| Crystal | Case | Functional | Remark | Result |
|---|---|---|---|---|
| H-passivated InN(0001) (2×2) surface with N adatoms | reaction GaH(g) → GaH* (adsorption of a growth species), 1.30 nm² surface cell | rev-vdW-DF2//r2SCAN+rVV10 | not checked against measurements; a bond of the slab itself opens | adsorption energy E_ad (more negative means stronger binding) -2.24 eV |
| atomic F on the Si-terminated hexagonal MoSi2(10-11) surface | 1.4 F atoms/nm², most stable site | RPBE on rescaled rev-vdW-DF2 geometries | the same calculation in rev-vdW-DF2 missed its lab check on pure metals | adsorption energy of F referenced to gaseous HF minus ½ H2, negative if exothermic -1.01 eV |
| clean InAs(001)-β2(2×4) | reaction As2(g) → As2* (adsorption of a growth species), 2.96 nm² cell | r2SCAN+rVV10 | not checked against measurements | adsorption energy E_ad (more negative means stronger binding) -1.32 eV |